DFT results

Q: What does MACE-MPA-0 (machine-learned potential) give for Al2 Co1 Ir2 Mo1 Ti2 in P-4m2, #115?
A: The bulk modulus K is 219 GPa.